{"formula": "Si on Se's site in free-standing monolayer 2H-WSe2", "xc": "HSE06", "remark": "a lower bound, as the guest's own compounds aren't counted; not checked against measurements", "neutral-state formation energy, W-rich, relative to Si in the cubic diamond structure (Fd-3m) [eV]": 2.20, "neutral-state formation energy, Se-rich, relative to Si in the cubic diamond structure (Fd-3m) [eV]": 3.17}
{"formula": "F on S's site beside a vacancy of S across the layer in free-standing monolayer 2H-MoS2", "xc": "r2SCAN+rVV10", "remark": "not checked against measurements", "formation energy of the neutral defect, referenced to F2 gas and α-S [eV]": 2.00}
{"formula": "S_W in free-standing monolayer 2H-WS2 under 4% biaxial tensile strain", "xc": "rev-vdW-DF2", "remark": "not checked against measurements", "formation energy when neutral (from α-S and bcc W) [eV]": 4.77, "formation energy of the neutral defect under W-rich conditions [eV]": 5.94, "formation energy of the neutral defect under S-rich conditions [eV]": 2.42}
{"formula": "NO on Te's site in free-standing monolayer 2H-MoTe2", "xc": "rev-vdW-DF2", "remark": "not checked against measurements", "formation energy when neutral (from N2 gas, O2 gas and solid Te) [eV]": -0.14}